Calculated properties

rhombohedral Ag3SSe3Ta [R3m, no. 160], neutral point defect V_Ag, relative to the pure elements, supercell of 32 atoms / PET-MAD-S 1.6 (machine-learned potential) / formation energy 0.7 eV
tetragonal Ti-W-Mn compound Ti2WMn3 [P4/mmm, no. 123], point defect Fe_Mn (8-fold site), doped with 16.7% iron / GGA-PBEsol / lattice parameter a 2.942 Å / c-axis lattice parameter 8.832 Å / mean distance between the dopant and its 8 nearest neighbours 2.530 Å / relative change in mean atomic volume -0.563 %
trigonal Ag-Al compound Ag5Al (11-20) [P-3m1, no. 164], film thickness 8.7 Å / r²SCAN+SOC / computed electronic band gap 0.0 eV
B8 aluminum monophosphide, point defect Cr_Al, 1 of 18 replaced / MS1 / density of states within about 0.4 eV of the Fermi energy 0.121 states/eV per atom / spin polarization ratio near the Fermi energy 6.17 % / net μ_spin per cell 2.95 μ_B / largest single-site spin moment (m_max) 2.842 μ_B